{"formula": "Ir2Se2BrCl", "sg": "Pmc21", "xc": "HSE", "calculated bandgap [eV]": 2.4}
{"formula": "Y2Ga3Ge", "sg": "Pmm2", "xc": "r²SCAN", "shear modulus [GPa]": 59}
{"formula": "CeLuO3", "sg": "Pnma", "xc": "r²SCAN+U", "density ρ [g/cm³]": 8.35, "decomposition energy (negative if stable) [meV atom⁻¹]": 11}
{"formula": "Be2(SO4)F2", "sg": "I-42d", "xc": "GGA-PBE", "heat of formation [eV per atom]": -2.3}
{"formula": "B1 Be2 C1 N1", "sg": "P6_3/mmc", "xc": "HSE", "heat of formation [eV per atom]": -0.6}
{"formula": "Ge1 Sn1 Te2 Zr2", "sg": "P4/nmm", "xc": "r²SCAN", "density ρ [g/cm³]": 7.49, "cohesive energy Ec [eV per atom]": 4.65, "density of states at the Fermi level [per eV per atom]": 0.20}
{"formula": "Ba2NiF6", "sg": "I4/mmm", "xc": "r²SCAN+rVV10", "heat of formation [eV per atom]": -3.6}
{"formula": "Ta2 Te1", "sg": "P4/nmm", "xc": "r²SCAN+rVV10", "layer exfoliation energy [meV/Å^2]": 32.3}
{"formula": "CsCoFeO4", "sg": "I-4", "xc": "r²SCAN", "cell volume per atom [Å3/atom]": 20}
{"formula": "Cu1 Gd1 Ge1", "sg": "P6_3/mmc", "xc": "r²SCAN", "cell volume per atom [Å3/atom]": 20}
{"formula": "zirconium(IV) fluoride", "sg": "P2_1/c", "xc": "r²SCAN0", "heat of formation [eV per atom]": -4.2, "experimental value": "ZrF4 (monoclinic, C2/c): formation enthalpy -1911.3 kJ/mol (298 K)"}
{"formula": "Ag1 Al1 F6 Tl2", "sg": "Fm-3m", "xc": "r²SCAN", "magnetic moment [μB per atom]": 0.0}